DFT results

hydroxylated α-cristobalite SiO$_2$(101) with 4.9 single silanols per nm², reaction O-H* + Si(nPr)Cl3 → O-SiCl3* + C3H8 (first ligand exchange), cell cross-section 1.63 nm² parallel to the surface by ωB97M-V//r²SCAN+rVV10 with a CCSD(T) cluster correction (remark: not checked against measurements) → pre-reaction adsorption energy, negative when bound -0.63 eV, reaction energy with both reactants and products at infinite separation -1.32 eV, E(adsorbed products) − E(separated reactants), before desorption -1.66 eV, desorption energy of the gaseous product 0.34 eV
H-covered InP(001), 2×2 reconstructed, reaction InCH3(g) + H* → InH(CH3)* (insertion in a surface bond) at a surface P atom, 1 H/dimer, cell area 1.39 nm² by r²SCAN+rVV10 (remark: not checked against measurements) → pre-reaction adsorption energy, negative when bound -0.88 eV, energy change on going from the separated reactants to the product -1.32 eV
H-terminated 4H-SiC(0001) with bilayer steps, reaction CH4(g) + H* → CH3* + H2(g) (exchange with a surface group; the two bonds swap partners) at a surface C atom at a step's edge, cell cross-section 2.62 nm² parallel to the surface by rev-vdW-DF2//r²SCAN+rVV10 (remark: not checked against measurements) → pre-reaction adsorption energy, negative when bound -0.14 eV, reaction energy with both reactants and products at infinite separation 1.10 eV
silicon (100)-(2×1) with a single hydrogen on each dimer atom, etch step (*Si)Si(OH)3 + HF(g) → *SiH + SiF(OH)3(g) (HF breaking the last Si-Si back bond; once the site has reacted with 2 H2O), simulation cell with a 1.18 nm² cross-section parallel to the surface by r²SCAN+rVV10 (remark: not checked against measurements) → binding energy of the reactant on the surface before reaction (negative if bound) -0.50 eV, energy of the separated products relative to the separated reactants -1.55 eV, energy of the adsorbed products relative to the separated reactants, before desorption -1.98 eV, product desorption energy 0.43 eV
otherwise H-covered Ge(001) with a (2×1) reconstruction, reaction Si3H8(g) → Si2H5* + SiH3* (dissociative adsorption) at the two atoms of one dimer (bare Ge and bare Ge), cell cross-section 2.56 nm² parallel to the surface by RPBE//r²SCAN+rVV10 (remark: not checked against measurements) → pre-reaction adsorption energy, negative when bound 0.17 eV, energy of reaction from isolated reactants to product, at the best site identified -1.04 eV
uncovered Si$_{0.75}$Ge$_{0.25}$(001) growth surface with 2×1 surface symmetry, reaction Si2H6(g) → Si2H5* + H* (dissociative adsorption) at the two atoms of one dimer (bare Si and bare Si), cell cross-section 2.41 nm² parallel to the surface by HSE06-D3(BJ)//r²SCAN+rVV10 (remark: not checked against measurements; one random arrangement of the alloy) → pre-reaction adsorption energy, negative when bound -0.82 eV, energy change on going from the separated reactants to the product -2.62 eV
NH$_2$/NH-terminated β-Si$_3$N$_4$(0001) (6.0 NH$_2$ nm⁻², 6.0 NH nm⁻²), reaction N-Hf(NH2)(NMe2)2* + NH3 → N-Hf(NH2)2(NMe2)* + HNMe2 (co-reactant's ligand exchange; following N-H* + Hf(NMe2)4 → N-Hf(NMe2)3* + HNMe2 and then N-Hf(NMe2)3* + NH3 → N-Hf(NH2)(NMe2)2* + HNMe2; the grafted Hf is bonded to one NH and one NH2 of the surface), cell cross-section 1.50 nm² parallel to the surface by RPBE//r²SCAN+rVV10 (remark: not checked against measurements) → pre-reaction adsorption energy, negative when bound -0.21 eV, reaction energy with both reactants and products at infinite separation -0.32 eV, reaction energy ΔE, separated reactants → separated products, at the most favorable site found -0.04 eV, E(adsorbed products) − E(separated reactants), before desorption 0.19 eV, desorption energy of the gaseous product -0.51 eV
otherwise H-covered Si(001) with a (2×1) reconstruction, reaction SiHCl3(g) → SiHCl2* + Cl* (dissociative adsorption; SiHCl2 goes to the P atom and Cl to the Si atom) at the two atoms of one dimer (bare Si and bare P), cell cross-section 2.36 nm² parallel to the surface by HSE06-D3(BJ)//r²SCAN+rVV10 (remark: not checked against measurements) → pre-reaction adsorption energy, negative when bound -0.54 eV